First-principles data

PBEsol run on Cu5Co6Ru3 (#156), uniaxial strain ε = -1% along [0001] (remark: doubtful) finished: magnetic moment = 0.53 μB/atom